Simulation summary

1. ordered Cd0.25Hg0.25Zn0.5Te (space group I-4), +2.25% uniaxial strain along [110]: DFT-PBEsol volume 31.2 Å³/atom